Ta₂MoSi₂ in P4/mbm, #127, (100) surface, 6.5-Å-thick slab | hybrid DFT (HSE06) | ionization potential 4.7 eV
AgOF in C2/m, #12, (010) surface, 7.2-Å-thick slab | HISS (remark: doubtful: the cells may be in different spin or electronic states, so their differences needn't come from the stated change) | ionization potential 6.7 eV
Ag₂CdSiSe₂Te₂ in Fmm2, #42, (110) surface, 12.1-Å-thick slab | hybrid DFT (HSE06) (remark: doubtful: the cells may differ in a second way, such as a distortion that only some of them made, so their differences needn't come from the stated change) | ionization potential 6.0 eV
scheelite strontium tungstate in I4₁/a, #88, (101) surface, 4.9-Å-thick slab | HLE16 | ionization potential 8.5 eV
AlBP₂ in Pmn2₁, #31, (100) surface, 15.5-Å-thick slab | DFT (LDA) | ionization potential 5.3 eV
ZrPt₂S₂Se₄ in Cm, #8, freestanding sheet, 1 monolayer | TASK (remark: doubtful) | ionization potential 5.9 eV
InAlTe₃ in P2₁/c, #14, (010) surface, 12.2-Å-thick slab | HSE12+SOC | ionization potential 6.0 eV
CaCuAs in P-6m2, (11-20) surface, 10.2 Å film | mBEEF | ionization potential 3.8 eV